Q: What does sX-LDA give for SnO in No. 62?
A: The computed band gap is 1.88 eV.
Experiment gives SnO (P4/nmm) a band gap of 0.7 eV (indirect, optical absorption).

Q: What does HSE06+D3 give for LiBiO₂ in No. 11?
A: The computed band gap is 3.48 eV.

Task: estimate the HSE06+D3 result for Kr in No. 229 (pressure: 1 GPa).
Answer: computed band gap 8.75 eV
Experiment gives Kr (solid, Fm-3m) at ambient pressure a band gap of 11.7 eV (20 K, optical absorption).

Task: estimate the rMS-RPBEl result for AsTe in C2/c (at 3 GPa).
Answer: computed band gap 0.00 eV

Q: What does HSE06 give for CdCoF5 in Immm?
A: The computed band gap is 3.46 eV.

Q: What does HSE06 give for BeZn₃Se₂Te₂ in No. 25?
A: The computed band gap is 2.34 eV.

Q: What does WC give for CsPbH in P21/m (on the lattice of CsSnH)?
A: The computed band gap is 0.42 eV.

Task: estimate the HSE06+D3(BJ) result for Se in No. 20.
Answer: computed band gap 1.64 eV
Experimentally, Se (grey selenium) has a band gap of 1.8 eV (300 K).

Task: estimate the HSE06 result for R-phase NiTi in No. 147 (-1% equibiaxial strain in (0001)).
Answer: computed band gap 0.00 eV
When unstrained NiTi (phase not stated) is measured, the band gap is 0 eV (metallic, no gap).

Q: What does r2SCAN give for FeNiAs in No. 189 (collinear up-up-down state)?
A: The computed band gap is 0.00 eV.

Task: estimate the r2SCANh result for InWN₃ in No. 26 (+3% equibiaxial strain in (001)).
Answer: computed band gap 1.98 eV

Q: What does HSE12 give for Ni₁₂AlSi₃ in No. 123?
A: The computed band gap is 0.00 eV.

Q: What does PBEsol+DMFT give for Fe3Ni5 in P4/mmm (at 9 GPa)?
A: The computed band gap is 0.00 eV.

Q: What does HLE17 give for In₂B₄PSb₅ in No. 156 (+0.75% equibiaxial strain in (0001))?
A: The computed band gap is 0.00 eV.

Q: What does HSE06+D3(BJ) give for C9H5F3MoO3 in P1 (at 8 GPa)?
A: The computed band gap is 4.26 eV.

Task: estimate the HSE06 result for ordered YAs₀.₂₅Sb₀.₇₅ in No. 65.
Answer: computed band gap 0.00 eV

Q: What does mBJ give for In₃PAsSb in No. 6 ((001)-plane biaxial strain: +2%, cell clamped out of plane) (remark: doubtful: the gap is so narrow that the bands may be crossed or inverted)?
A: The computed band gap is 0.11 eV.

Q: What does HSE06 give for K3Li2Nb5O15 in P4/mbm?
A: The computed band gap is 3.11 eV.
When K3Li2Nb5O15 (P4bm) is measured, the band gap is 3.2 eV (298 K).

Q: What does r2SCAN+SOC give for Sc₅Ge₃ in No. 193 (-3% equibiaxial strain in (0001))?
A: The computed band gap is 0.00 eV.

Task: estimate the MS2 result for HfIr₇ in No. 225.
Answer: computed band gap 0.00 eV

Task: estimate the optPBE-vdW result for Si3N in Cmmm (at 3 GPa).
Answer: computed band gap 0.00 eV

Task: estimate the HSE06 result for Y₄Hf₃ in No. 139 (remark: doubtful: it relaxed to a cell whose proportions differ from the given one's by over 8%).
Answer: computed band gap 0.00 eV

Task: estimate the HSE06+D3 result for Ta₂Se₅ in No. 59 ((001)-plane biaxial strain: -3%, cell clamped out of plane).
Answer: computed band gap 1.08 eV

Task: estimate the HSE06 result for YCdAsO in No. 129.
Answer: computed band gap 1.54 eV

Task: estimate the r2SCAN+rVV10 result for HfZr₂Pt₄Ge₄ in No. 71 (pressure: 8 GPa).
Answer: computed band gap 0.00 eV

Q: What does HSE06 give for Hf₃TaSiGe in No. 5?
A: The computed band gap is 0.00 eV.

Task: estimate the WC result for β′-TaRu (-1.5% uniaxial strain parallel to [001]).
Answer: computed band gap 0.00 eV

Task: estimate the PBEsol+DMFT result for ScFe₂Ga₄ in No. 139 (pressure: 2 GPa).
Answer: computed band gap 0.00 eV

Q: What does PBE0 give for ZnTe in No. 181?
A: The computed band gap is 1.92 eV.
Experiment gives ZnTe (cubic, F-43m) a band gap of 2.26 eV (300 K).

Q: What does B3PW91 give for natrochalcite-type RbH₃Cu₂S₂O₁₀ (remark: not the ground state)?
A: The computed band gap is 3.68 eV.

Task: estimate the WC result for TiNb₂Si₂ in No. 127 (-2.25% equibiaxial strain in (001)).
Answer: computed band gap 0.00 eV

Task: estimate the PBEsol result for FePd4Pt4 in C2/m (on the lattice of FePd4Ni4).
Answer: computed band gap 0.00 eV